Simulation summary

MnWO3F3 (space group P1, no. 1) / r2SCAN+U / bulk elastic modulus 31 GPa
MnCo3 (space group Fm-3m, no. 225) / DFT (r2SCAN) / bulk elastic modulus 185 GPa
Ti3Sn2O8 (space group R-3m) / r2SCAN+rVV10 / bulk elastic modulus 45 GPa
Lu2Ni2Sn (space group Cmmm, no. 65) / DFT (r2SCAN) / bulk elastic modulus 97 GPa
TiBeSi (space group P-6m2, no. 187) / DFT (r2SCAN) / bulk elastic modulus 141 GPa
Be2I3Br (space group C2) / r2SCAN+rVV10 / bulk elastic modulus 17 GPa
RbAuTeO6 (space group Imma) / DFT (r2SCAN) / bulk elastic modulus 110 GPa
LiLaEuCd (space group F-43m, no. 216) / DFT (r2SCAN) / bulk elastic modulus 30 GPa